{"compound": "Li1 O6 Ti2 Y1", "space_group": "#146", "method": "PBEsol", "V/N [Å³/atom]": 10.8}
{"compound": "Ga1 In1 P1 Sb1", "space_group": "#156", "method": "PBEsol", "V/N [Å³/atom]": 26.9}